Calculated properties

Q: What does harmonic transition-state theory on rev-vdW-DF2 give for CHCHC* dissociating to CHC* + CH* on Mo/Si-terminated tetragonal MoSi2 (110) (remark: this method missed its lab check on barriers)?
A: The log10 k_fwd (s⁻¹) at 200 °C is -7.0, the log10 k_fwd (s⁻¹) at 300 °C is -3.4, the log10 k_fwd (s⁻¹) at 400 °C is -0.8 and the log10 of the reverse rate constant in s⁻¹ at 300 °C, per site at unit coverages is -2.6.